hybrid DFT (HSE06) gives F_S in 3R-molybdenum disulphide (R3m) (Wyckoff 3a site, 3-fold coordinated by Mo, mean neighbour distance 2.40 Å) (remark: this method missed its lab check on levels) a luminescence band width at 300 K for capture of an electron by the defect with charge +1 of 0.30 eV.
one-shot HSE06 on r2SCAN+rVV10 orbitals and geometries gives a free-standing (-201) film of 8 cation layers cut from θ (C2/m) Al2O3 (indexed on a 11.8 × 2.9 × 5.6 Å cell, bare) (remark: not checked against measurements; the k-mesh can miss a band edge) a depth of the bulk conduction band minimum below the mean vacuum level of the two faces of 2.57 eV.
DFT (PBEsol) gives the band of the rock of CH2 bonded to C and N (mixed with the rock of CH3 bonded to C; the lower in wavenumber of 2 such; 3 modes per cell) at the reacting site before the step O-H* + O-Hf(NEtMe)3* → (O)2Hf(NEtMe)2* + HNEtMe (earlier: Hf(NEtMe)4 binds at O-H and loses NEtMe as HNEtMe) on amorphous SiO2 with 4.1 OH per nm² (1.5 nm² cell) (remark: such values missed their lab check in r2SCAN+rVV10; one small patch, and a learned potential made the glass) an ω_harm (intensity-weighted mean) of 761 1/cm.
DFT (LDA) gives rutile-structured TiO2 with 1 barium substituted for titanium and 1 missing oxygen atom per 16 formula units (space group P1, lowest-energy configuration sampled, fully relaxed at zero pressure, a ≤ b in the parent rutile frame) (remark: the same calculation in PBEsol on the r2SCAN+rVV10 structure missed its lab check; the rutile cell is partly reconstructed; the rutile cell can't hold a distortion that may lower it) an ε∞ along a of 6.40, an ε∞ (E ∥ b) of 6.57 and an ε^∞_cc of 7.35.